Computed values

r2SCAN+rVV10 predicts that single Cd atom on freestanding 1T-ZrS2 monolayer with two S vacancies at nearest sites on opposite faces (at the saddle point for penetration through the sheet) has an atom-to-midplane distance of the sheet of 0.04 Å, a net atomic charge of Cd from Bader analysis of -0.02 e, a μ_Cd (Hirshfeld) of 0.00 μB, a total spin moment of the cell of 0.0 μB, a minimum Cd–S distance of 2.63 Å and a minimum Cd–Zr distance of 2.69 Å.
binary-encounter-Bethe (BEB) theory on Hartree-Fock orbitals with an ωB97M-V threshold predicts that gaseous TaCl4(hfac) (name: tetrachloro(hexafluoroacetylacetonato)tantalum) (remark: not checked against measurements) has a total electron-impact ionization cross section at 12 eV of 0.161 Å², a total electron-impact ionization cross section at 15 eV of 1.67 Å², a total electron-impact ionization cross section at 20 eV of 6.39 Å², a total electron-impact ionization cross section at 30 eV of 15.3 Å², a total electron-impact ionization cross section at 50 eV of 24.6 Å² and a total electron-impact ionization cross section at 70 eV of 27.9 Å².
r2SCAN with semicore states gives a Ga atom (bonded to 5 O at 1.88 to 2.06 Å) in amorphous 1:4:1 indium-gallium-zinc oxide (no defects, quench #3) (remark: such values missed their lab check; a learned potential made the glass) a ⁷¹Ga C_Q of -20.1 MHz.
HSE gives B on C's site near the interface of SiO2 on the polar faces of 4H-SiC (3.8 Å into the 4H-SiC from interface 1, the Si face, (0001), of 4H-SiC against SiO2) (remark: one site in one model; this method missed its lab check) a (+1/0) charge transition level above the VBM of 4H-SiC of 0.00 eV and a (0/-1) charge transition level above the VBM of 4H-SiC of 0.63 eV.
HISS predicts that amorphous indium zinc oxide (In:Zn = 5:1 in atomic ratio) with interstitial oxygen (site where it relaxes to a peroxide ion at charge 0, O bonded to Zn (2.02 Å), Zn (2.04 Å), In (2.26 Å) and its partner O to In (2.14 Å), In (2.15 Å)) (remark: a learned potential made the glass; not checked against measurements, and a related check on crystals missed; a single hole may be bound too weakly; one site in one model; includes a lasting rearrangement of the glass) has a U_eff of 0.56 eV.
r²SCAN gives an O atom (bonded to 1 In and 3 Zn; 3.70 Å from the defect) at interstitial H (charge +1; as a hydroxyl; nearest metals Zn at 2.4 Å, Zn at 2.4 Å, In at 2.7 Å, In at 2.9 Å and Ga at 3.0 Å) in amorphous 3:1:1 indium-gallium-zinc oxide (remark: not checked against measurements; a learned potential made the glass; without the cell's charged background, about 0.2 eV higher per unit of positive charge; with the core hole its sign may differ) an initial-state chemical shift of the O 1s binding energy from its mean in the defect-free film of 0.56 eV and an O 1s binding energy shift without final-state effects, relative to the same atom in the absence of the defect of 0.01 eV.
r²SCAN predicts that Zr at the fcc Rh Σ5 (210)[001] symmetric tilt GB (most compressed Rh substitutional site, solute coverage 1/0.81 nm⁻²) (remark: this method missed its lab check) has an energy of the segregated solute minus that of the solute on a substitutional site in bulk Rh of -0.20 eV.
HSE06 on r2SCAN geometries predicts that an In atom (bonded to 5 O; 3.90 Å from the defect) at an O vacancy holding one H (charge -1; as H on metal; the missing O was bonded to 2 In and 1 Ga; nearest metals Ga at 1.9 Å, In at 2.3 Å, In at 2.3 Å, In at 3.3 Å and In at 3.5 Å) in amorphous 3:2:1 indium-gallium-zinc oxide (remark: such values missed their lab check, which had only other elements; a learned potential made the glass; it may ionize in a larger cell; metals trap two of the electrons, and in HSE06 such forms are almost never as stable as charge +1) has a C_Q (e²qQ/h) of ¹¹⁵In of 230 MHz.
ωB97M-V//ωB97X-D3(BJ) gives the gas-phase dissociation MgPhCl⁺ (rearranged) → MgPh + Cl⁺ (remark: not checked against measurements) an energy of dissociation at 0 K of 9.58 eV.
rev-vdW-DF2 predicts that the AlH(CH3)Cl* → AlH(CH3)* + Cl* step on the (101) face of Al/Cu-terminated θ-CuAl2 (remark: this method missed its lab check) has a transition-state energy relative to the adsorbed reactant of 0.15 eV and an energy of the activated complex relative to the reactant in the gas phase of -1.31 eV.
HSE predicts that B on C's site next to Be on C's site in C in Fd-3m (charge 0, spin 1/2, about Cs symmetry, nucleus: C with 4 C at 1.53 to 1.56 Å, 2.43 Å from the atom with the most spin) (remark: probably depends on the cell's size) has a ¹³C hyperfine tensor eigenvalue with the smallest absolute value of 7.29 MHz, an intermediate-magnitude principal value of the ¹³C hyperfine tensor of 7.55 MHz, a principal ¹³C hyperfine coupling constant of largest magnitude of 21.6 MHz and a core-polarization contribution to the ¹³C isotropic hyperfine coupling constant of -5.02 MHz.
rev-vdW-DF2 gives subsurface interstitial B under the Si/Ti-terminated TiSi(210) surface (axes b < c < a, 1.0 B atoms/nm², most stable site up to 2.15 Å deep) (remark: run without spin, though it may be magnetic; a host atom moved far off its site) a z(B) − z(top atoms of clean surface) of -1.27 Å, a B–Si NN distance of 2.04 Å, a B–Ti NN distance of 2.31 Å and a partial charge on B from Bader analysis of -1.61 e.
r2SCAN-D4//ωB97X-D3(BJ) gives gaseous Si(OMe)3(dmp) (name: (3-dimethylaminopropyl)trimethoxysilane) (remark: not checked against measurements) an ionization energy without geometry relaxation of 7.62 eV and an AIE of 6.91 eV.
HSE06 + one-dimensional multiphonon theory gives Al on Si's site next to interstitial C in diamond cubic Si in Fd-3m (net spin 0 μB at charge +1 and 1 μB at charge 0, in a metastable form at charge 0) (remark: it has rearranged away from the named sites; the same atoms are lower as another defect; from an extrapolated curve; other routes probably dominate; such values missed their lab check badly, and real capture can be far faster) a direct MPE electron capture cross section at room temperature (initial charge +1) of 8.4e-23 cm², a direct MPE electron capture cross section at 150 K (initial charge +1) of 1.1e-24 cm², a direct MPE electron capture cross section at 450 K (initial charge +1) of 2.3e-21 cm², a direct multiphonon rate coefficient for electron capture at room temperature into the defect with initial charge q = +1 of 1.7e-15 cm³/s and a thermal activation energy of σn near 300 K, electron capture at q = +1 of 0.20 eV.
ωB97M-V//r2SCAN+rVV10 gives the reaction Hf* + 4 F* + 3 NH3(g) → Hf vacancy + HfF(NH2)3(g) + 3 HF(g) at a top Hf atom (originally bonded to 6 F; already out on the surface, 6.3 Å from its lattice site) on F-terminated m-HfO2(-111) (18.3 F nm⁻²) (reconstructed surface, 1.31 nm² cell) (remark: r2SCAN+rVV10 missed its lab check on which materials etch; the surface has many rebuilt forms, and lower ones may exist; the surface is metastable, as it has a lower form) an energy change of the overall reaction per etched atom of 6.11 eV.
RPBE gives a single Au adatom on clean TaC(100) (remark: the same calculation in r2SCAN+rVV10 missed its lab check on barriers) a ΔE_hop, easy direction of 0.087 eV.